First-principles data

Task: estimate the DFT-LDA result for zinc- and zirconium-codoped wurtzite Al0.75Sc0.25N, with 8.33% and 8.33% of cation sites occupied, respectively (stress-free, one Al28Sc12Zr4Zn4N48 SQS, homogeneous ferroelectric reversal along the path through the layered-hexagonal nonpolar reference) (remark: not checked against measurements).
Answer: ferroelectric switching barrier 44.8 meV per formula unit, energy of the switched state relative to the initial state, with the dopant sites unchanged 4.7 meV per formula unit and P_s along c (ΔP/2) 105.6 μC/cm2

Q: What does GGA-PBEsol give for calcium-doped wurtzite ZnO (8.33% of cation sites) ((0001) film, ε_xx = ε_yy = -2%, single SQS cell (Zn44Ca4O48), lowest unconstrained switching pathway found, 48 f.u. switched) (remark: not checked against measurements)?
A: The ferroelectric switching barrier is 55.9 meV per formula unit.